First-principles data

1. Ni3AuSn6 in R-3m: DFT (r2SCAN) volume 20 Å³/atom